[harmonic transition-state theory on optB88-vdW//rev-vdW-DF2] reaction Ru(hfac)(a) + H(a) → Ru(a) + Hhfac(a) on Ru(0001), Hhfac: hexafluoroacetylacetone (enol), hfac: hexafluoroacetylacetonate (remark: the same calculation in rev-vdW-DF2 missed its lab check on barriers; the barrier may be far too high, as the path may not begin at the reactant's lowest pose; an earlier saddle may be higher): log10 of the forward rate constant in s⁻¹ (200 °C, per site at unit coverages) = -1.4, log10 of the forward rate constant in s⁻¹ (300 °C, per site at unit coverages) = 1.2, log10 of the forward rate constant in s⁻¹ (400 °C, per site at unit coverages) = 3.1, log10 of the backward rate constant in s⁻¹ (300 °C, per site at unit coverages) = 4.9
[LAK on r2SCAN geometries] amorphous Ga2O3, H atom (neighbours Ga at 1.52 Å (which has 3 O); nearest O at 2.44 and 2.44 Å) at an O vacancy holding two H (charge 0; as two H on metals; the missing O was bonded to 3 Ga; nearest metals Ga at 1.9 Å, Ga at 2.2 Å, Ga at 2.6 Å, Ga at 2.7 Å and Ga at 2.9 Å) (remark: such values missed their lab check, which had only other elements; a learned potential made the glass): quadrupole coupling C_Q of ²H = 0.097 MHz, field-gradient asymmetry η = 0.09
[rev-vdW-DF2//r2SCAN+rVV10] pristine Pt(111) surface, reaction NH2* → NH* + H* (ligand's decomposition on a metal; following NH3 → NH2* + H), 1.07 nm² cell (remark: not checked against measurements; its electronic state is in doubt): activation barrier = 1.22 eV, reverse barrier = 0.99 eV
[DD-PBE0 on HSE06 geometries] zinc-blende BN, pair made of a B monovacancy and H at an interstitial site (V_{B}–Hᵢ), charge +1, spin 3/2, about C3v symmetry, nucleus: N with 4 B at 1.57 Å, 2.41 Å from the atom with the most spin, mean of 3 alike (remark: a state with opposed spins is lower; not HSE06's ground state): isotropic ¹⁴N hyperfine coupling a = 2.56 MHz, axial ¹⁴N hyperfine coupling b (A∥ = a + 2b) = 1.32 MHz, quadrupole coupling eQVzz/h of ¹⁴N = 0.48 MHz, net spin on the atom (in its Voronoi cell) = 0.061 electrons
[rev-vdW-DF2] interstitial O beneath the Si-terminated (011) surface of MnP-type RhSi, axes b < a < c, the most weakly bound atom of an adsorbed layer of 10.1 O atoms/nm² (8 per cell), with the others left on the surface, most stable site up to 2.15 Å deep (remark: the layer reconstructs the surface, and other reconstructions may be lower; a whole plane shifted sideways, so it may depend on the slab's size; metastable, as a structure with a displaced host atom lies lower): height of O above the clean surface's top atoms = -1.19 Å, distance from O to the nearest Si = 1.71 Å, distance from O to the nearest Rh = 2.14 Å, distance from O to the nearest other O of the layer = 2.51 Å, Bader charge of O = -1.48 e
[rev-vdW-DF2] atomic titanium adsorbed on suspended monolayer 2H-WS₂ subjected to 2% equibiaxial tension (remark: such values missed their lab check): transition level above valence band (+2/+1) = -0.26 eV, transition level below conduction band (+2/+1) = 1.71 eV, transition level relative to the vacuum level (+2/+1) = -6.12 eV, transition level above valence band (+1/0) = -0.04 eV, transition level below conduction band (+1/0) = 1.49 eV, transition level relative to the vacuum level (+1/0) = -5.91 eV
[hybrid DFT (HSE06)] α-quartz GeO2 (P3121), F on O's site next to interstitial H, charge +1, spin 1/2, about C1 symmetry, nucleus: O with 2 Ge at 1.77 to 1.78 Å, 2.42 Å from the atom with the most spin (remark: this charge is never the stable one): principal ¹⁷O hyperfine value (smallest in size) = -151 MHz, principal ¹⁷O hyperfine value (middle in size) = -151 MHz, principal ¹⁷O hyperfine value (largest in size) = -193 MHz, core-polarization part of the isotropic ¹⁷O hyperfine coupling = 8.61 MHz
[r2SCAN+rVV10] glassy La₂Si₂O₇, reaction La-O + NH3 → La-NH2 + H-O of one molecule with one La-O bond, at one 2.43 Å bond picked as typical, with the attacked La bonded to 8 O, and the leaving O to 1 Si and 2 La at angles of 108° and 157° to the bond, with the molecule beside it, before it reacts (remark: a learned potential made the glass; other bonds change too): Bader charge of the attacked La = 2.22 e, Bader charge of the leaving O = -1.54 e, Bader charge of the molecule's N = -1.37 e, Bader charge of the transferred H = 0.50 e
[hybrid DFT (HSE06)] wurtzite GaN, pair made of an As-on-N substitution and a Ca-on-Ga substitution (AsN–CaGa), in its lowest form at each charge (remark: not checked against measurements): relaxation volume (charge +1, Fermi level at the valence band top) = 26.2 Å³, relaxation volume (charge +1, Fermi level at the conduction band bottom) = 32.3 Å³, slope of the formation energy with tensile biaxial strain in the (001) plane (charge +1, Fermi level at the valence band top) = -463 meV/%, slope of the formation energy with tensile strain under uniaxial stress along [100] (charge +1, Fermi level at the valence band top, minimum over orientations) = -251 meV/%, slope of the formation energy with tensile strain under uniaxial stress along [100] (charge +1, Fermi level at the valence band top, maximum over orientations) = -31 meV/%
[harmonic transition-state theory on rev-vdW-DF2] CHCC(ads) → CCC(ads) + H(ads) on Al/Cu-terminated η2-CuAl(001) in the b < c < a axis setting (remark: this method missed its lab check on barriers): log10 of the forward rate constant in s⁻¹ (200 °C) = -8.5, log10 of the forward rate constant in s⁻¹ (300 °C) = -4.7, log10 of the forward rate constant in s⁻¹ (400 °C) = -2.0, log10 of the backward rate constant in s⁻¹ (300 °C, per site at unit coverages) = 6.3
[ωB97M-V/SMD//B3LYP-D4 with no outer waters] aqueous conversion of [Bi(H3SiO4)2(H2O)3]⁺ (roughly square pyramidal, singlet, ligand bound by 2 O, protonated at O ×6) to [Bi(H3SiO4)2(H2O)2]⁺ (seesaw, singlet, ligand bound by 2 O, protonated at O ×6), balanced by liquid water; ligand, in any protonation state: silicate (remark: not checked against measurements): standard Gibbs energy change at 25 °C = 15.4 kJ/mol
[optB88-vdW on rev-vdW-DF2 geometries] clean iridium (111) surface, ordered monolayer of the thiol C11H25NS (R-SH → RS* + ½ H2, R = 11-aminoundecyl), 3.93 molecules per nm², 1 per cell (remark: not checked against measurements; a thicker slab probably binds a little more strongly): reaction energy per molecule (from the uncoated surface and the gas, negative if favourable) = -3.06 eV
[harmonic transition-state theory on RPBE//rev-vdW-DF2] Ni(CH₂CHCH₂)₂* + H* → Ni(CH₂CHCH₂)* + CH₃CHCH₂* step on the (110) surface of NiAl, Al/Ni-terminated and precovered with 10.7 H per nm², 0.94 nm² cell (remark: the layer rearranges into a higher form than its reference, and a lower one may exist; may be too fast, as any rise to the separated fragments isn't counted): log10 of the forward rate constant in s⁻¹ (200 °C, per site at unit coverages) = 4.9, log10 of the forward rate constant in s⁻¹ (300 °C, per site at unit coverages) = 6.5, log10 of the forward rate constant in s⁻¹ (400 °C, per site at unit coverages) = 7.6
[LAK on r2SCAN geometries] amorphous Ga-Zn oxide (Ga:Zn = 5:1), Ga atom (bonded to 5 O at 1.88 to 2.07 Å), defect-free, quenched sample 5 (remark: such values missed their lab check; a learned potential made the glass): quadrupole coupling C_Q of ⁷¹Ga = 9.2 MHz
[DFT (r2SCAN)] amorphous InZnO_x (In/Zn = 5/1), In atom (with a share of the trapped electrons; neighbours O at 2.04, 2.12 and 2.29 Å; nearest metal In at 3.03 Å; 1.57 Å from the defect) at an O vacancy (charge 0; the missing O was bonded to 3 In; nearest metals In at 1.6 Å, In at 1.9 Å, In at 2.1 Å, In at 3.6 Å and In at 3.6 Å) (remark: a learned potential made the glass): gain of s electrons in the atom's sphere (relative to the same atom without the defect) = 0.12
[one-shot HSE06 on r2SCAN+rVV10 orbitals and geometries] unsupported (101) thin film of I41/amd anatase TiO₂ with a thickness of 4 metal-atom layers, 2×1 cell, with 1 × (O replaced by 2 Cl) on each face per 39 Å² cell (remark: not checked against measurements; the k-mesh can miss a band edge): ionisation energy (mean of both faces) = 9.09 eV
[r2SCAN with semicore states] amorphous InZnO_x (In/Zn = 2/1), O atom (bonded to 3 In at 2.04 to 2.17 Å), defect-free, quenched sample 7 (remark: such values missed their lab check; a learned potential made the glass): quadrupole coupling C_Q of ¹⁷O = 2.86 MHz
[transition-state theory on HSE06-D3(BJ)//r2SCAN+rVV10] hydroxylated α-Al2O3(0001), with 15.3 bridging OH per nm², reaction O-H* + Si(OEt)4 → O-Si(OEt)3* + EtOH (first ligand exchange), 1.37 nm² cell (remark: r2SCAN+rVV10 missed its lab check on barriers; a lower path may exist): log10 of the rate constant of crossing the barrier in s⁻¹ (from the adsorbed state, 100 °C) = 0.4, log10 of the rate constant of crossing the barrier in s⁻¹ (from the adsorbed state, 200 °C) = 3.0, log10 of the rate constant of crossing the barrier in s⁻¹ (from the adsorbed state, 300 °C) = 4.7, log10 of the rate constant of crossing the barrier in s⁻¹ (from the adsorbed state, 400 °C) = 5.9
[hybrid DFT (HSE06)] a Si dangling bond (backed by two N and one O) with added Cl near the interface of Si2N2O on Si(001), 3.5 Å into the amorphous Si2N2O from interface 1 (remark: one site in one model; the site was built around H, so may be tight; a lower structure may be missing; not checked against measurements): passivation reaction energy (negative if exothermic) exchanging atoms with Cl2 molecules (Fermi level at mid-gap of Si) = -2.23 eV, passivation reaction energy (negative if exothermic) from HCl, releasing 1/2 H2 (Fermi level at mid-gap of Si) = -1.25 eV
[RPBE] fcc Al Σ19(331)[11̄0] STGB containing a solute Si atom, one solute atom per 0.87 nm² (remark: the same calculation in r2SCAN missed its lab check): segregation energy from a substitutional site in bulk Al (negative if bound) (most stable site) = -0.25 eV
[LAK on r2SCAN geometries] Ce-doped α-Ga₂O₃ (space group R-3c), 1.56% Ce on the Ga sublattice, 6.5×10²⁰ cm⁻³, periodic array of neutral dopants, at the undoped r2SCAN lattice, no spin-orbit coupling (remark: not checked against measurements; dopant states pin the Fermi level, so the carrier count is an estimate): band velocity relative to the undoped band's (corrected for the array's band folding, conduction band, at the level that one electron per dopant would reach) = 0.98, spectral weight kept by the unfolded band (conduction band, at the level that one electron per dopant would reach) = 96 %, share of the band on Ce (conduction band, at the level that one electron per dopant would reach) = 0.8 %, share of the band on the replaced atom before doping (conduction band, at the level that one electron per dopant would reach) = 0.9 %
[r2SCAN+rVV10] α-cristobalite SiO₂(101) at a single-silanol coverage of 4.9 groups/nm², etch step (*O)SiF2(CH3) + HF(g) → *OH + SiF3(CH3)(g) (HF breaking the last Si-O back bond), 1.63 nm² cell: Si-F distance at the transition state (a bond that the reaction forms) = 1.89 Å, O-H distance at the transition state (a bond that the reaction forms) = 1.14 Å, F-H distance at the transition state (a bond that the reaction breaks) = 1.23 Å, Si-O distance at the transition state (a bond that the reaction breaks) = 1.76 Å, lower bound on the transition state's imaginary frequency = 652 cm-1
[HSE06 on r2SCAN+rVV10 geometries] wurtzite ZnO doped with 8.33% Be on the cation sites, (0001) film at -1% biaxial strain, one quasi-random Zn44Be4O48 cell, uniform polarization reversal through the layered hexagonal structure (remark: not checked against measurements): switching barrier = 303.7 meV per formula unit
[LAK with a full core hole on r2SCAN geometries] amorphous InGaO_x (In/Ga = 1/5), O atom (neighbours Ga at 1.86 Å (which has 4 O), Ga at 1.94 Å (6 O), In at 2.13 Å (6 O)), defect-free, quenched sample 8, 1 eV broadening, energy scale calibrated to ZnO's measured peak (remark: not checked against measurements; a learned potential made the glass): peak cross-section of the O K-edge absorption (1st of 3 peaks) = 0.81 Mb, peak cross-section of the O K-edge absorption (2nd of 3 peaks) = 1.13 Mb, peak cross-section of the O K-edge absorption (3rd of 3 peaks) = 0.36 Mb
[PBEsol on HSE06 geometries] hexagonal La₂O₃, pair made of a Hf-on-La substitution and H at an interstitial site (Hf_{La}–Hᵢ), charge -1, spin 1/2, about Cs symmetry, nucleus: Hf with 5 O at 2.05 to 2.12 Å and 1 H at 2.10 Å, part of the defect, 4.13 Å from the atom with the most spin (remark: a lower, rearranged state exists; the cell is far too small for this state): net spin on the atom (in its Voronoi cell) = 0.004 electrons
[dielectric-dependent range-separated hybrid r2SCAN] As_Se in free-standing monolayer penta-PdSe₂: most stable charge with Fermi level in mid gap = 0.00 e, highest stable charge = 1 e, lowest stable charge = -1 e
[PBEsol on r2SCAN geometries] CTa (Fm3̄m), vacancy-mediated Ca diffusion, on Ta's site, paired with a vacancy of Ta (remark: not checked against measurements): solute-vacancy binding energy (positive if they attract) = -0.11 eV
[optB88-vdW on rev-vdW-DF2 geometries] clean rhodium (111) surface, ordered monolayer of the alcohol C12H26O (R-OH → RO* + ½ H2, R = dodecyl), 4.02 molecules per nm², 1 per cell (remark: not checked against measurements; noisy by about 0.05 eV): work function of the uncoated surface = 5.46 eV
[DD-RSH-CAM] zinc-blende SeZn (F4̄3m), C-on-Zn substitution (CZn): distance from the C atom to its nearest neighbour, Se (charge -1) = 1.73 Å, displacement of the C atom from the lattice site (charge -1) = 2.78 Å, displacement of the C atom from the lattice site (charge -2) = 2.84 Å
[ωB97M-V without VV10//ωB97X-D3(BJ)] gaseous SeH(OSiMe3), name: hydrido(trimethylsiloxo)selenium (remark: not checked against measurements): mean static electronic polarizability = 14.0 Å³
[DFT (r2SCAN)] amorphous W₄N with one W atom replaced by V, mean over sites (remark: a learned potential made the glass): Bader charge of V = 0.91 e, Bader volume of V = 10.4 Å³, magnetic moment of V = 0 μB, distance from V to its nearest atom = 2.28 Å
[r2SCAN+rVV10] bare rutile-phase SnO₂(110) slab, ligand transfer O* + COCl2 → O-COCl* + Cl*, which hands Cl to a top Sn atom (originally bonded to 5 O), 1.29 nm² cell (remark: not checked against measurements; sensitive to the slab's thickness): adsorption energy before reaction (negative if bound) = -1.25 eV, reaction energy (from the separated reactants to the product) = -2.94 eV, reaction energy (from the separated reactants to the product, at the best site found) = -3.05 eV